Computed values

Task: estimate the r2SCAN meta-GGA result for orthorhombic Al2Pt2Ti (Pmmn).
Answer: colour CIELAB (L*) 76, colour CIELAB (a*) -3, colour CIELAB (b*) 5 and colour CIELAB (C*) 6